Computed values

B2GP-PLYP-D3(BJ)//ωB97X-D3(BJ) gives the gas-phase dissociative ionization e⁻ + Ta(NEt)F3 → Ta(NEt)F2⁺ + F + 2 e⁻ (remark: not checked against measurements) a 0 K thermochemical threshold energy of 14.35 eV.
B2GP-PLYP-D3(BJ)//ωB97X-D3(BJ) gives the gas-phase dissociative electron attachment e⁻ + LaH(OMe)2 → LaH(OMe) + OCH3⁻ (remark: not checked against measurements) a 0 K thermochemical threshold energy of 3.29 eV.
CCSD(T)//ωB97X-D3(BJ) gives the gas-phase dissociative ionization e⁻ + SnS2 → SnS⁺ + S + 2 e⁻ (remark: not checked against measurements) a 0 K thermochemical threshold energy of 11.53 eV.
CCSD(T)//ωB97X-D3(BJ) predicts that the gas-phase dissociative electron attachment e⁻ + AlMe3(OMe2) → AlMe2(OMe2) + CH3⁻ (remark: not checked against measurements) has a 0 K thermochemical threshold energy of 3.63 eV.
r2SCAN-D4//ωB97X-D3(BJ) predicts that the gas-phase ion-pair formation e⁻ + GeH3(NMe2) → GeH3⁻ + NMe2⁺ + e⁻ (remark: not checked against measurements; a ground state's spin is unsure; the ion is taken intact, though it has a lower isomer) has a 0 K thermochemical threshold energy of 9.76 eV.
r2SCAN-D4//ωB97X-D3(BJ) predicts that electron-impact ion-pair formation from gas-phase InH$_2$(OH) giving InH(OH)⁺ and H⁻ (remark: not checked against measurements) has a 0 K thermochemical threshold energy of 9.34 eV.
PBE0-D3(BJ)//ωB97X-D3(BJ) gives the gas-phase DEA reaction RuCl2Br2 + e⁻ → RuClBr2 + Cl⁻ (remark: not checked against measurements) a 0 K thermochemical threshold energy of -1.04 eV.
PBE0-D3(BJ)//ωB97X-D3(BJ) predicts that the gas-phase dissociative ionization e⁻ + Sr(allyl)2 → Sr(allyl)⁺ + allyl + 2 e⁻ (remark: not checked against measurements) has a 0 K thermochemical threshold energy of 7.27 eV.